Calculated properties

the formation of Mo(acac)* and O* from MoO(acac)* on the Mo(321) facet (acac: acetylacetonate) was studied in harmonic transition-state theory on rev-vdW-DF2 (remark: this method missed its lab check on barriers), where its lg(k_fwd/s⁻¹) at 200 °C equals 3.5, its lg(k_fwd/s⁻¹) at 300 °C equals 5.1, its lg(k_fwd/s⁻¹) at 400 °C equals 6.3 and its log10 of the reverse rate coefficient in s⁻¹ per surface site at 300 °C, for unit coverages of the reacting species equals 8.3.
Within optB88-vdW//rev-vdW-DF2, the reaction Rh(acac)(cod)* → Rh(cyclo[CH2CH2CHCHCH2CHCHCH])(acac)* + H* on Rh(211) precovered with 4.5 Si per nm² (1.78 nm² cell, acac: acetylacetonate, cod: 1,5-cyclooctadiene) (remark: the same calculation in rev-vdW-DF2 missed its lab check on clean surfaces' barriers; the clean surface was searched harder than the layer; it binds differently on the clean surface) is found to have a transition-state destabilization relative to the clean surface, both energies referenced to the gas (positive = less stable) of 0.84 eV.
Within r2SCAN with a full core hole, an O atom (neighbours Ga at 1.84 Å (which has 4 O), Ga at 1.87 Å (4 O), Zn at 1.95 Å (4 O)) in non-crystalline Ga-Zn oxide of metal composition Ga:Zn = 1:1 (no defects, quench #2, broadening = 1 eV, energy calibrated to expt. ZnO peak) (remark: not checked against measurements; a learned potential made the glass) is found to have an O K-edge XAS cross section at the maximum of the sole peak of 1.27 Mb.
Within r2SCAN, the rearranged defect originating from C_Al in Al₅Mo (No. 167) (starting from the Al 12c Wyckoff position) (remark: a host atom left its site as it relaxed; another form has nearly the same energy) is found to have a relaxation volume in a 192-site supercell of 3.8 Å3, a shortest defect–Al distance of 1.94 Å and a relaxation displacement of the C defect atom away from the site where it began of 1.78 Å.